Calculated properties

InGaSe2, nanosheet, +4.8% biaxial strain in its plane | DFT-PBEsol | VBM depth below vacuum 5.77 eV
MgCdCl4, nanosheet, +4% uniaxial strain in its plane, at right angles to a shortest lattice vector | hybrid DFT (HSE06) | VBM depth below vacuum 8.78 eV
ZnCl2, sheet | SCAN | VBM depth below vacuum 8.17 eV
ScSbSeTe2, nanosheet, +1% biaxial strain in its plane | DFT-PBEsol (remark: doubtful) | VBM depth below vacuum 5.14 eV